Computed values

Ta3Ti2CN4 (space group P3m1, trigonal) by SCAN (remark: doubtful: it includes the strain energy of another functional's geometry) → formation enthalpy -1.21 eV atom⁻¹
CaAg2SiSe4 (space group I-42m, tetragonal) by HSE06 hybrid DFT → cell volume per atom 24.5 Å3/atom